Calculations on Rh(hfac)(CO)2* → Rh(hfac)(CO)* + CO* on Rh(211) with 5.6 Al atoms nm⁻² preadsorbed (1.78 nm² cell, hfac: hexafluoroacetylacetonate) with r2SCAN+rVV10//rev-vdW-DF2 (remark: the same calculation in rev-vdW-DF2 missed its lab check on clean surfaces' barriers; it may split as it lands; the slab's lower magnetic state isn't used) yield an E_TS − E_IS, with the adsorbed reactant as initial state of 0.23 eV.
Calculations on the reaction Si2Cl6* → 2 SiCl3* on Ni/Si-terminated NiSi(111) precovered with 1.9 dmap per nm² (1.54 nm² cell, dmap: 1-dimethylamino-2-propoxide) with rev-vdW-DF2 (remark: this method missed its lab check on clean surfaces' barriers; the layer has a lower arrangement that the search missed; only an estimate, as no saddle converged) yield an E_TS − E_IS, with the adsorbed reactant as initial state of 1.35 eV and an E_TS relative to the gas-phase reactant of 0.79 eV.
With rev-vdW-DF2, we obtain for the reaction IrCl* → Ir* + Cl* on Al/Ir-terminated IrAl(110) precovered with 3.9 I per nm² (1.02 nm² cell) (remark: this method missed its lab check on clean surfaces' barriers) an E_TS − E_IS, with the adsorbed reactant as initial state of 0.53 eV, an E_a,rev (from separately adsorbed products) of 0.28 eV and an E_TS(covered) − E_TS(clean), both relative to the gas phase of 0.20 eV.
Calculations on the reaction cyclo[CH2CH2CH2CH2CH2CH2]* → cyclo[CH2CH2CH2CH2CH2CH]* + H* on Ir(100) with RPBE//rev-vdW-DF2 (remark: the reactant is unbound in this method, so this means little) yield an E_TS − E_IS, with the adsorbed reactant as initial state of 0.55 eV.
Calculations on the reaction Ru(acac)2(CO)2* → Ru(acac)2(CO)* + CO* on Al/Ru-terminated RuAl(110) (acac: acetylacetonate) with RPBE//rev-vdW-DF2 (remark: the reactant is unbound in this method, so this means little) yield an E_TS − E_IS, with the adsorbed reactant as initial state of 0.10 eV.
With rev-vdW-DF2, we obtain for the reaction AlH(Cp)* → Al(Cp)* + H* on Al/Cu-terminated η2-CuAl(001) (axes b < c < a) (remark: this method missed its lab check) an E_TS − E_IS, with the adsorbed reactant as initial state of 0.41 eV.
Calculations on the elementary step cyclo[C(CH3)(SiH3)CHCHCHCH]* → (MeCp)* + SiH3* on Si-terminated (210) HfSi in the b < c < a axis convention with optB88-vdW//rev-vdW-DF2 (remark: the same calculation in rev-vdW-DF2 missed its lab check) yield an E_TS − E_IS, with the adsorbed reactant as initial state of 0.39 eV and an E_TS relative to the gas-phase reactant of -1.54 eV.
Calculations on the formation of SiH3SiH2* and SiH3* from Si3H8* on the Si-terminated (10-12) face of TaSi2 precoated with silicon at 11.8 at./nm² (1.53 nm² cell) with RPBE//rev-vdW-DF2 (remark: the reactant is unbound in this method, so this means little) yield an E_TS − E_IS, with the adsorbed reactant as initial state of 1.21 eV.